DFT results

hafnium titanate (HfTiO4) in P21212 by PBE => cell parameter a 4.732 Å, length of lattice vector b 5.114 Å, unit cell dimension c 5.677 Å, crystallographic density Dx 7.018 g/cc, mean distance to the closest neighbouring atom 1.965 Å, minimum distance from O to its nearest neighbors 1.907 Å [experiment: HfTiO4 (Pbcn): density = 7.21 g/cm³]
Ta-Ir-Co compound TaIrCo2 in P4/mmm by r2SCAN => cell parameter a 3.732 Å, unit cell dimension c 3.698 Å, crystallographic density Dx 15.83 g/cc, mean distance to the closest neighbouring atom 2.627 Å
copper indium telluride (CuInTe2) in C2/m, under biaxial strain of -0.5% in the (100) plane by PBE => cell parameter a 7.186 Å, length of lattice vector b 4.129 Å, unit cell dimension c 7.167 Å, crystallographic density Dx 7.165 g/cc, mean distance to the closest neighbouring atom 2.860 Å, minimum distance from In to its nearest neighbors 3.066 Å [experiment: unstrained CuInTe2 (chalcopyrite, I-42d): density = 6 g/cm³]
Ta3SbO10 in Pm, under uniaxial strain of +0.75% in the [010] direction by PBE => cell parameter a 3.878 Å, length of lattice vector b 3.906 Å, unit cell dimension c 13.15 Å, crystallographic density Dx 6.875 g/cc, mean distance to the closest neighbouring atom 1.949 Å, minimum distance from Sb to its nearest neighbors 1.950 Å
Al3As2Sb in I-4m2, under uniaxial strain of -1.5% in the [001] direction by r2SCAN => cell parameter a 4.156 Å, unit cell dimension c 17.25 Å, crystallographic density Dx 3.931 g/cc, mean distance to the closest neighbouring atom 2.505 Å, minimum distance from Sb to its nearest neighbors 2.618 Å, maximum first-shell bond length around antimony 2.618 Å
W-Re compound W3Re in Immm by PBEsol => cell parameter a 3.138 Å, length of lattice vector b 4.437 Å, unit cell dimension c 8.875 Å, crystallographic density Dx 19.82 g/cc, mean distance to the closest neighbouring atom 2.704 Å, minimum distance from Re to its nearest neighbors 2.717 Å
In2PSb in R3m by PBEsol => cell parameter a 4.366 Å, unit cell dimension c 21.51 Å, crystallographic density Dx 5.363 g/cc, mean distance to the closest neighbouring atom 2.613 Å, minimum distance from In to its nearest neighbors 2.540 Å, maximum first-shell bond length around indium 2.809 Å
CdSiSe2 in P-6m2, under uniaxial strain of -1% in the [0001] direction by rev-vdW-DF2 => cell parameter a 4.409 Å, unit cell dimension c 12.44 Å, crystallographic density Dx 4.732 g/cc, mean distance to the closest neighbouring atom 2.524 Å, minimum distance from Cd to its nearest neighbors 2.716 Å, maximum first-shell bond length around cadmium 2.764 Å
Cs2PbSnIBr5 in Pmmm by PBEsol => cell parameter a 5.802 Å, length of lattice vector b 6.047 Å, unit cell dimension c 11.62 Å, crystallographic density Dx 4.555 g/cc, mean distance to the closest neighbouring atom 3.133 Å
indium vanadium selenide InVSe4 in Pmn21, under biaxial strain of +0.8% in the (001) plane by PBE+D3(BJ) => cell parameter a 3.493 Å, length of lattice vector b 6.792 Å, unit cell dimension c 11.21 Å, crystallographic density Dx 6.015 g/cc, mean distance to the closest neighbouring atom 2.517 Å, minimum distance from V to its nearest neighbors 2.408 Å
cobalt copper silicide CoCuSi2 in Pmc21, under biaxial strain of +2.25% in the (001) plane by PBEsol => cell parameter a 3.398 Å, length of lattice vector b 5.784 Å, unit cell dimension c 5.070 Å, crystallographic density Dx 5.955 g/cc, mean distance to the closest neighbouring atom 2.288 Å, minimum distance from Co to its nearest neighbors 2.251 Å
LiGdOS in P4/nmm by PBE => cell parameter a 3.880 Å, unit cell dimension c 8.623 Å, crystallographic density Dx 5.432 g/cc, mean distance to the closest neighbouring atom 2.349 Å, minimum distance from S to its nearest neighbors 2.429 Å, maximum first-shell bond length around sulfur 2.429 Å